Simulation summary

When molybdenum substitution for cobalt at the CoSi<sub>2</sub>(001)/Si(001) interface with half an atomic plane of Co (sheet concentration of 1.69×10¹⁴ atoms/cm²) is calculated with r²SCAN (remark: another sort of site lies lower; a lone dopant may differ; an idealized interface; this method failed its lab check), the change in n-type Schottky barrier height (doped − undoped) is -0.15 eV.
When Bi substituting for Ge at the NiGe(010)/Ge(001) interface (sheet concentration of 1.55×10¹⁴ atoms/cm²) is calculated with HSE06 (remark: a coarse k-mesh; an idealized interface; the same calculation in r2SCAN failed its lab check), the change in n-type Schottky barrier height (doped − undoped) is -0.14 eV.
When Se substituting for Si at the WSi<sub>2</sub>(110)/Si(111) interface (sheet concentration of 0.49×10¹⁴ atoms/cm²) is calculated with r²SCAN (remark: an idealized interface; this method failed its lab check), the change in n-type Schottky barrier height (doped − undoped) is -0.02 eV.
When Si(001)/NiSi<sub>2</sub>(001) heterointerface with As atoms occupying Si sites (sheet concentration of 1.69×10¹⁴ atoms/cm²) is calculated with r²SCAN (remark: the Fermi level reaches a band edge; an idealized interface; this method failed its lab check), the change in n-type Schottky barrier height (doped − undoped) is -0.26 eV.
When NiGe(101)/Ge(111) interface with interstitial O (sheet concentration of 0.9×10¹⁴ atoms/cm²) is calculated with r²SCAN (remark: another sort of site lies lower; the Fermi level reaches a band edge; an idealized interface; this method failed its lab check), the change in n-type Schottky barrier height (doped − undoped) is 0.03 eV.
When Sb substituting for Ge at the NiGe(212)/Ge(001) interface (sheet concentration of 0.78×10¹⁴ atoms/cm²) is calculated with r²SCAN (remark: the Fermi level reaches a band edge; an idealized interface; this method failed its lab check), the change in n-type Schottky barrier height (doped − undoped) is -0.05 eV.
When C substituting for Si at the HfSi<sub>2</sub>(010)/Si(001) interface (sheet concentration of 1.69×10¹⁴ atoms/cm²) is calculated with HSE06 (remark: another sort of site lies lower; a lone dopant may differ; an idealized interface; the same calculation in r2SCAN failed its lab check), the change in n-type Schottky barrier height (doped − undoped) is 0.12 eV.
When interfacial O occupying the N site at the Pd(001)/GaN(0001) contact (sheet concentration of 0.71×10¹⁴ atoms/cm²) is calculated with r²SCAN (remark: an idealized interface; this method failed its lab check on Si and Ge), the change in n-type Schottky barrier height (doped − undoped) is -0.06 eV.